Calculated properties

We ran rev-vdW-DF2 on dissociation of adsorbed Al(CH$_{2}$CHCH$_{2}$)I into Al(CH$_{2}$CHCH$_{2}$)* and I* on Al-terminated Ni$_{2}$Al$_{3}$(10$\bar{1}$1) (remark: this method missed its lab check) and found that its activation energy from the adsorbed reactant is 0.16 eV.
When the reaction BF2* → BF* + F* on Rh(100) is calculated with RPBE//rev-vdW-DF2, the activation energy from the adsorbed reactant is 0.86 eV.
When the reaction CuO(Cp)* → CuO* + (Cp)* on Cu(111) is calculated with optB88-vdW//rev-vdW-DF2 (remark: the same calculation in rev-vdW-DF2 missed its lab check), the activation energy from the adsorbed reactant is 0.66 eV.
We ran optB88-vdW//rev-vdW-DF2 on SiHOC(CH$_{3}$)(CHC(CH$_{3}$)(O))* → acac* + SiH* on Co/Si-terminated CoSi$_{2}$(110) (acac: acetylacetonate) (remark: the same calculation in rev-vdW-DF2 missed its lab check; the surface itself rearranges; only an estimate, as no saddle converged) and found that its activation energy from the adsorbed reactant is 0.31 eV.